Simulation summary

## clean (010)-oriented NiSi surface (Pnma convention, b shorter than a and c), surface Ni atom (bonded to 5 Si, and to Mg of the adsorbate; 0.1 Å below the adsorbate-free surface's top heavy atom) beside adsorbed MgCp2 (with a ligand detached from its metal), adsorbate coverage of 0.89 per nm²
r²SCAN+rVV10 results
remark: the thin slab distorts; the surface is metastable, as it has a lower form; partly dissociated, with a bond stretched by over 18%; at best metastable, as a reacted form is lower
shortest Ni–Si bond length: 2.27 Å
longest Ni–Si bond length: 2.64 Å
Ni–Mg(ads) bond length: 2.65 Å